lone Pd adatom at a step of Cu(100) whose edge runs along a close-packed row / r2SCAN+rVV10 / distance to the closest Cu atom at the foot of the step 2.49 Å / net Bader charge at the bottom of the step -0.29 e / magnitude of the Hirshfeld-partitioned spin moment at the step foot 0.00 Bohr magnetons